Simulation summary

B2Se4Zn (No. 7) by Meep, on r2SCAN+rVV10 with the gap of HSE06 -> zone efficiency of a planar lens at 532 nm 77 %